Within r2SCAN, an O vacancy holding one H in amorphous InGaZnO4 of low density (5.24 g/cm³) (Fermi level at the conduction band minimum, against ½O2 and ½H2) (remark: a learned potential made the glass; not checked against measurements; some of its traps are shallow in r2SCAN, and may ionise in a larger cell) is found to have a standard deviation of the site-dependent formation energy for the charge state q = -1 of 0.47 eV.